DFT results

Ge3As4 in No. 215 by DFT (PBEsol) -> average volume per atom 23.3 Å³ per atom
In2ZnS4 in No. 5 by r2SCAN meta-GGA -> unit-cell parameter a 7.774 angstrom, b-axis length 11.20 angstrom, lattice parameter c 5.495 angstrom, calculated density 4.155 g cm⁻³, average nearest-neighbor distance 2.385 angstrom; vs measured: In2ZnS4 (layered hexagonal): density 4.38 g/cm³